Simulation summary

| formula | symmetry | system | functional | remark | result |
|---|---|---|---|---|---|
| Ba2MgAsP | Cmc21 | (011) surface | DFT (r2SCAN) | - | surface energy 0.60 J/m2 |
| Ca₂Bi₂O₅ | P1̄, triclinic | Zn_{Bi} | the study of a defect (r²SCAN, against HSE06's band edges) | - | defect's formation energy in mid-gap, under the growth that favours it 0.86 eV |
| LuNiRu(001) surface | Imma, orthorhombic | spin polarisation off | DFT (r2SCAN) | - | surface energy 2.02 J/m2 |
| CuCd₂GaTe₄ | I4̄, tetragonal | - | hybrid DFT (HSE06) | - | computed band gap 1.31 eV |
| Ti₃Nb₂Ge₃ | P6₃/mcm, hexagonal | - | r²SCAN+rVV10 | - | volume 16.6 Å³/atom |
| La₃Sb₂S | P3̄m1, trigonal | - | r²SCAN+rVV10 | - | formation energy -1.80 eV/atom |
| PSe | Pbcn, orthorhombic | - | r²SCAN+D4 | - | bulk modulus 20 GPa |
| Hf₂Ni₃Al₅(011) surface | Cmc2₁, orthorhombic | spin polarisation off | DFT (r2SCAN) | - | surface energy 2.04 J/m2 |
| Sc₃BO₆(110) surface | Pnma, orthorhombic | - | r²SCAN+rVV10 | - | surface energy 1.65 J/m2 |
| Y₂MoO₆ | C2/c, monoclinic | Hf_{Y} | the study of a defect in HSE06 (with r²SCAN's lattice and size correction) | - | defect's donor level by HSE06, below the conduction-band bottom 0.71 eV; defect's deepest level by HSE06, from the nearer band edge 0.71 eV |
| Zn₂(BO₃)(OH) | P2₁, monoclinic | (001) slab | r²SCAN+rVV10 | about 1.3 eV less on a face of like energy | semilocal electron affinity 3.56 eV; semilocal ionisation energy 7.12 eV |
| Bi₃AsS₆ | P2₁/m, monoclinic | - | r²SCAN+rVV10 | - | energy of a vacancy of S in a face 1.22 eV |
| Ca₇PbHf₁₂O₃₂ | Cm, monoclinic | - | DFT (r2SCAN) | - | density 7.04 g/cm³; energy above competing phases 69 meV/atom; cohesive energy 7.09 eV/atom |
| ordered Hf₀.₅Zr₀.₅C | P4/mmm, tetragonal | - | DFT (r2SCAN) | - | formation energy -1.04 eV/atom |
| Mo₂RuB₂(110) surface | Pnnm, orthorhombic | - | DFT (r2SCAN) | - | surface energy 3.03 J/m2 |
| ScRhGe(201) surface | Pnma, orthorhombic | - | r²SCAN+rVV10 | - | work function 4.04 eV |